Computed values

compound & symmetry & functional & result & experimental value \\
\hline
HfNa$_3$S$_8$Sm$_3$ & No. 166 & r²SCAN shifted to the HSE06 gap & refractive index at long wavelengths 2.28; electronic permittivity 5.19; refractive index at 589 nm 2.41; birefringence at long wavelengths 0.176; birefringence at 589 nm 0.225; Abbe number 12 & - \\
Br$_9$Cr$_2$Cs$_3$Li & No. 164 & r²SCAN+U+rVV10 shifted to the HSE06 gap & refractive index at long wavelengths 2.88; electronic permittivity 8.28; refractive index at 589 nm 1.99; birefringence at long wavelengths 1.498; birefringence at 589 nm 1.013; onset of direct absorption at 1 per μm 0.48 eV & - \\
BeCa$_2$Ge$_2$O$_7$ & No. 113 & r²SCAN shifted to the HSE06 gap & refractive index at long wavelengths 1.73; electronic permittivity 3.01; refractive index at 589 nm 1.75; birefringence at long wavelengths 0.045; birefringence at 589 nm 0.046; Abbe number 53 & - \\
C17H14O7 & P-1 & r²SCAN+rVV10 shifted to the HSE06 gap & refractive index at long wavelengths 1.90; electronic permittivity 3.62; refractive index at 589 nm 2.07; birefringence at long wavelengths 0.684; birefringence at 589 nm 1.006; onset of direct absorption at 1 per μm 2.72 eV & - \\
Bi$_2$CdCs$_4$ & No. 166 & r²SCAN shifted to the HSE06 gap+SOC & refractive index at long wavelengths 2.54; electronic permittivity 6.44; refractive index at 589 nm 3.28; birefringence at long wavelengths 0.604; birefringence at 589 nm 1.509; onset of direct absorption at 1 per μm 1.39 eV & - \\
cubic Rb2KCrF6 & Fm-3m & r²SCAN+U shifted to the HSE06 gap & refractive index at long wavelengths 1.45; electronic permittivity 2.12; refractive index at 589 nm 1.46; Abbe number 88; onset of direct absorption at 1 per μm 8.81 eV; calculated onset above band gap 2.78 eV & - \\
elpasolite Cs$_2$EuF$_6$Na & - & r²SCAN shifted to the HSE06 gap & refractive index at long wavelengths 1.45; electronic permittivity 2.09; refractive index at 589 nm 1.45; Abbe number 120; onset of direct absorption at 1 per μm 5.27 eV; calculated onset above band gap 0.07 eV & - \\
O$_7$Ra$_3$Tc$_2$ & No. 139 & r²SCAN shifted to the HSE06 gap & refractive index at long wavelengths 2.38; electronic permittivity 5.65; refractive index at 589 nm 2.54; birefringence at long wavelengths 0.046; birefringence at 589 nm 0.095; onset of direct absorption at 1 per μm 3.19 eV & - \\
Bi2Se3 & C2/m & r²SCAN shifted to the HSE06 gap+SOC & refractive index at long wavelengths 4.20; electronic permittivity 17.6; refractive index at 589 nm 4.29; birefringence at long wavelengths 0.605; birefringence at 589 nm 1.854; onset of direct absorption at 1 per μm 0.75 eV & Bi2Se3 (R-3m): electronic permittivity = 29 (in the basal plane, 298 K, from oscillator fit, free-carrier term separated, infrared reflectance) \\
F$_6$HgMgPb & No. 163 & r²SCAN shifted to the HSE06 gap & refractive index at long wavelengths 1.64; electronic permittivity 2.70; refractive index at 589 nm 1.67; birefringence at long wavelengths 0.026; birefringence at 589 nm 0.026; Abbe number 33 & - \\
Cd$_2$Sb$_2$Sr & No. 164 & r²SCAN+rVV10 shifted to the HSE06 gap & refractive index at long wavelengths 3.52; electronic permittivity 12.4; refractive index at 589 nm 4.22; birefringence at long wavelengths 0.193; birefringence at 589 nm 0.004; onset of direct absorption at 1 per μm 0.85 eV & - \\
As$_2$K$_4$Se$_5$ & No. 14 & r²SCAN+rVV10 shifted to the HSE06 gap & refractive index at long wavelengths 2.27; electronic permittivity 5.17; refractive index at 589 nm 3.01; birefringence at long wavelengths 0.100; birefringence at 589 nm 1.106; onset of direct absorption at 1 per μm 2.08 eV & - \\
Pb2(CO3)Br2 & P4/mbm & r²SCAN shifted to the HSE06 gap & refractive index at long wavelengths 2.18; electronic permittivity 4.77; refractive index at 589 nm 2.28; birefringence at long wavelengths 0.041; birefringence at 589 nm 0.059; Abbe number 17 & - \\
PrRb$_3$Se$_6$Sm$_2$ & No. 12 & r²SCAN+rVV10 shifted to the HSE06 gap & refractive index at long wavelengths 2.28; electronic permittivity 5.18; refractive index at 589 nm 2.43; birefringence at long wavelengths 0.122; birefringence at 589 nm 0.171; Abbe number 9.8 & - \\
LiLaPaN3 & Cmcm & r²SCAN shifted to the HSE06 gap & refractive index at long wavelengths 2.69; electronic permittivity 7.22; refractive index at 589 nm 2.88; birefringence at long wavelengths 0.264; birefringence at 589 nm 0.341; onset of direct absorption at 1 per μm 2.62 eV & - \\
FeLaO$_6$SnSr & No. 7 & r²SCAN+U shifted to the HSE06 gap & refractive index at long wavelengths 2.07; electronic permittivity 4.27; refractive index at 589 nm 2.12; birefringence at long wavelengths 0.018; birefringence at 589 nm 0.019; Abbe number 25 & - \\
NpOCl & R-3m & r²SCAN+rVV10 shifted to the HSE06 gap & refractive index at long wavelengths 2.13; electronic permittivity 4.56; refractive index at 589 nm 2.34; birefringence at long wavelengths 0.163; birefringence at 589 nm 0.346; onset of direct absorption at 1 per μm 2.42 eV & - \\
Br$_6$NpPb & No. 148 & r²SCAN+rVV10 shifted to the HSE06 gap & refractive index at long wavelengths 2.08; electronic permittivity 4.34; refractive index at 589 nm 2.19; birefringence at long wavelengths 0.002; birefringence at 589 nm 0.011; onset of direct absorption at 1 per μm 2.71 eV & - \\
Cl$_8$H$_2$PtRb & No. 2 & r²SCAN+rVV10 shifted to the HSE06 gap & refractive index at long wavelengths 2.16; electronic permittivity 4.65; refractive index at 589 nm 1.97; birefringence at long wavelengths 0.465; birefringence at 589 nm 1.181; onset of direct absorption at 1 per μm 1.37 eV & - \\
C10H16N4Se3 & P21 & r²SCAN+rVV10 shifted to the HSE06 gap & refractive index at long wavelengths 1.89; electronic permittivity 3.58; refractive index at 589 nm 1.97; birefringence at long wavelengths 0.311; birefringence at 589 nm 0.364; Abbe number 14 & - \\
AlCa$_3$P$_3$ & No. 2 & r²SCAN+rVV10 shifted to the HSE06 gap & refractive index at long wavelengths 2.66; electronic permittivity 7.05; refractive index at 589 nm 2.99; birefringence at long wavelengths 0.104; birefringence at 589 nm 0.207; onset of direct absorption at 1 per μm 2.56 eV & - \\
Ag$_5$Br$_2$Cl$_4$Li & No. 38 & r²SCAN+rVV10 shifted to the HSE06 gap & refractive index at long wavelengths 1.99; electronic permittivity 3.97; refractive index at 589 nm 2.06; birefringence at long wavelengths 0.053; birefringence at 589 nm 0.055; onset of direct absorption at 1 per μm 3.03 eV & - \\
CaLaMnO$_6$Sn & No. 1 & r²SCAN+U shifted to the HSE06 gap & refractive index at long wavelengths 2.08; electronic permittivity 4.31; refractive index at 589 nm 2.15; birefringence at long wavelengths 0.079; birefringence at 589 nm 0.081; onset of direct absorption at 1 per μm 2.83 eV & - \\
chalcopyrite AlCuSe$_2$ & - & r²SCAN shifted to the HSE06 gap & refractive index at long wavelengths 2.52; electronic permittivity 6.37; refractive index at 589 nm 2.71; birefringence at long wavelengths 0.014; birefringence at 589 nm 0.001; onset of direct absorption at 1 per μm 2.43 eV & refractive index = 2.6 (chalcopyrite), electronic permittivity = 6.3 (chalcopyrite, from refractive index squared) \\
Br$_8$OPa$_2$ & No. 71 & r²SCAN+rVV10 shifted to the HSE06 gap & refractive index at long wavelengths 1.92; electronic permittivity 3.69; refractive index at 589 nm 2.01; birefringence at long wavelengths 0.147; birefringence at 589 nm 0.175; Abbe number 13 & - \\
Cl$_6$NpSn & No. 148 & r²SCAN+rVV10 shifted to the HSE06 gap & refractive index at long wavelengths 2.03; electronic permittivity 4.14; refractive index at 589 nm 2.17; birefringence at long wavelengths 0.022; birefringence at 589 nm 0.038; onset of direct absorption at 1 per μm 2.54 eV & - \\
Cl$_8$Fe$_2$NiTl & No. 8 & r²SCAN+U+rVV10 shifted to the HSE06 gap & refractive index at long wavelengths 1.95; electronic permittivity 3.78; refractive index at 589 nm 2.01; birefringence at long wavelengths 0.063; birefringence at 589 nm 0.051; onset of direct absorption at 1 per μm 1.66 eV & - \\
Li2CaIrCl8 & P-1 & r²SCAN+rVV10 shifted to the HSE06 gap & refractive index at long wavelengths 2.04; electronic permittivity 4.16; refractive index at 589 nm 1.64; birefringence at long wavelengths 0.294; birefringence at 589 nm 0.605; onset of direct absorption at 1 per μm 1.57 eV & - \\
Cl$_6$InLiU & No. 163 & r²SCAN+U shifted to the HSE06 gap & refractive index at long wavelengths 1.80; electronic permittivity 3.24; refractive index at 589 nm 1.85; birefringence at long wavelengths 0.008; birefringence at 589 nm 0.011; Abbe number 17 & - \\
C$_7$H$_{13}$Cl$_2$Mo$_2$NO$_6$ & No. 2 & r²SCAN+rVV10 shifted to the HSE06 gap & refractive index at long wavelengths 1.88; electronic permittivity 3.54; refractive index at 589 nm 1.94; birefringence at long wavelengths 0.281; birefringence at 589 nm 0.351; Abbe number 17 & - \\
CuOPmS & No. 129 & r²SCAN shifted to the HSE06 gap & refractive index at long wavelengths 2.48; electronic permittivity 6.17; refractive index at 589 nm 2.62; birefringence at long wavelengths 0.114; birefringence at 589 nm 0.149; Abbe number 14 & - \\
cubic Ra2YbSbO6 & Fm-3m & r²SCAN shifted to the HSE06 gap & refractive index at long wavelengths 1.85; electronic permittivity 3.44; refractive index at 589 nm 1.87; Abbe number 64; onset of direct absorption at 1 per μm 4.56 eV; calculated onset above band gap 0.04 eV & - \\